Calculated properties

## amorphous Si69La12Ca10Na9 oxide
r2SCAN results
remark: a learned potential made the glass
εs: 7.29

## amorphous Zn27Nb26Ta25Zr22 oxide
r2SCAN results
remark: a learned potential made the glass
εs: 19.2

## amorphous Al80Zn20 oxide
r2SCAN results
remark: a learned potential made the glass
εs: 8.61

## tantalum hafnium strontium scandium oxide glass (Hf/(Ta+Hf+Sr+Sc) = 0.18, Sr/(Ta+Hf+Sr+Sc) = 0.11, Sc/(Ta+Hf+Sr+Sc) = 0.05)
r2SCAN results
remark: a learned potential made the glass
εs: 16.6

## IGTO glass (In:Sn:Ga = 41:40:19)
r2SCAN results
remark: a learned potential made the glass
εs: 14.9

## indium hafnium aluminum oxide glass (Hf/(In+Hf+Al) = 0.27, Al/(In+Hf+Al) = 0.19)
r2SCAN results
remark: a learned potential made the glass
εs: 16.3

## indium tin silicon oxide glass (Sn/(In+Sn+Si) = 0.4, Si/(In+Sn+Si) = 0.06)
r2SCAN results
remark: a learned potential made the glass
εs: 14.5

## Te-Se-Sb-Ge glass (31 at.% Se, 19 at.% Sb and 12 at.% Ge, balance Te)
r2SCAN results
remark: a learned potential made the glass
εs: 27.0